{"compound": "shorted capacitor of polar (Pca21) Hf0.5Zr0.5O2 (001) on W(110) and under Mo(110)", "system": "8 cation planes thick, ordered alloy, bcc W and bcc Mo strained to fit the film, abrupt single-domain model, polarization counted from cubic fluorite, polarized toward the top interface", "method": "LDA on r²SCAN+rVV10 geometries", "remark": "the same calculation in HSE06 missed its lab check", "n-type Schottky barrier with polarisation pointing away from the interface [eV]": 1.26, "electron barrier height for polarization directed toward the interface [eV]": 1.14, "hole injection barrier at the electrode from which the polarization points away [eV]": 2.74, "φBp at the interface where P points from the film into the electrode [eV]": 2.85}
{"compound": "short-circuited Ru(0001)/Hf0.5Zr0.5O2(111)/Ru(0001) capacitor with a polar Pca2_1 film", "system": "6 cation planes thick, ordered alloy, hcp Ru strained to fit the film, abrupt single-domain model, polarization counted from cubic fluorite, with 1 O removed for each outermost cation at its top interface, polarized away from the top interface", "method": "TASK on r²SCAN+rVV10 geometries", "remark": "the same calculation in HSE06 missed its lab check", "n-type Schottky barrier with polarisation pointing away from the interface [eV]": 1.85, "electron barrier height for polarization directed toward the interface [eV]": 2.34, "hole injection barrier at the electrode from which the polarization points away [eV]": 3.46, "φBp at the interface where P points from the film into the electrode [eV]": 2.98}
{"compound": "tetragonal-phase (P4mm) BaTiO3(001) with RuO2-terminated SrRuO3(001) top and bottom contacts shorted together", "system": "9 cation planes thick, ending in BaO, cubic perovskite SrRuO3 strained to fit the film, abrupt single-domain model, polarity named as it started", "method": "r²SCAN+rVV10", "remark": "the same calculation in HSE06 missed its lab check; the film is so thin that its interfaces distort its middle; the film lost most of its polarization as it relaxed", "n-type Schottky barrier with polarisation pointing away from the interface [eV]": 0.72, "electron barrier height for polarization directed toward the interface [eV]": 0.66, "hole injection barrier at the electrode from which the polarization points away [eV]": 1.46, "φBp at the interface where P points from the film into the electrode [eV]": 1.52}
{"compound": "a shorted capacitor of polar (Pca21) Hf0.5Zr0.5O2 (001) between Ti-ended TiN(111) electrodes", "system": "8 cation planes thick, ordered alloy, rock-salt TiN strained to fit the film, abrupt single-domain model, polarization counted from cubic fluorite, with 1 O removed for each outermost cation at its top interface, polarized toward the top interface", "method": "spin-polarized r²SCAN+rVV10 on geometries relaxed without spin", "remark": "the same calculation in HSE06 missed its lab check; a band edge is near the Fermi level in r2SCAN+rVV10, so carriers may spill into the film", "n-type Schottky barrier with polarisation pointing away from the interface [eV]": 0.77, "electron barrier height for polarization directed toward the interface [eV]": 0.16, "hole injection barrier at the electrode from which the polarization points away [eV]": 3.81, "φBp at the interface where P points from the film into the electrode [eV]": 4.42}
{"compound": "shorted thin-film capacitor of wurtzite-structured Al0.67Sc0.33N(0001) with Ti-terminated TiN(111) as top and bottom electrodes", "system": "8 cation planes thick, ordered alloy with zigzag chains of the rarer cation, at -2% biaxial strain, rock-salt TiN strained to fit the film, abrupt single-domain model", "method": "TASK on r²SCAN+rVV10 geometries", "remark": "the same calculation in HSE06 missed its lab check; the electrode is strained by up to 7.5%", "n-type Schottky barrier with polarisation pointing away from the interface [eV]": 1.20, "electron barrier height for polarization directed toward the interface [eV]": 2.48, "hole injection barrier at the electrode from which the polarization points away [eV]": 3.13, "φBp at the interface where P points from the film into the electrode [eV]": 1.85}
{"compound": "short-circuited Mo(110)/Hf0.5Zr0.5O2(001)/Mo(110) capacitor with a polar Pca2_1 film", "system": "8 cation monolayers of ordered alloy, misfit taken up by straining the bcc Mo, abrupt interfaces, no domain walls, 1/2 ML of H added at the top interface (ML = one per outermost cation), upward polarization referred to cubic fluorite", "method": "RPBE on r²SCAN+rVV10 geometries", "remark": "the same calculation in HSE06 missed its lab check", "n-type Schottky barrier with polarisation pointing away from the interface [eV]": 1.51, "electron barrier height for polarization directed toward the interface [eV]": 1.62, "hole injection barrier at the electrode from which the polarization points away [eV]": 2.64, "φBp at the interface where P points from the film into the electrode [eV]": 2.53}